With SevenNet-0 (machine-learned potential), we obtain for Sr2TiSnO6 (#225) an energy of formation of -2.71 eV/atom.